DFT results

| crystal | space group | case | method | lattice constant a [angstrom] | b-axis lattice constant [angstrom] | c [angstrom] | density [g/cc] | mean nearest-neighbour (NN) spacing [angstrom] | shortest C–neighbor distance in the first coordination shell [angstrom] |
|---|---|---|---|---|---|---|---|---|---|
| CTe2 (carbon ditelluride) | Pbcn | at 1.5 gigapascals | HSE06+D3 | 6.209 | 7.998 | 7.421 | 4.817 | 1.895 | 1.895 |